Calculated properties

HfTaN3 (space group Pnma) by r²SCAN => cohesive energy with SOC 7.06 eV atom⁻¹
Ba4Ir3NbO12 (space group R-3m) by HSE => calculated VBM–CBM gap 1.20 eV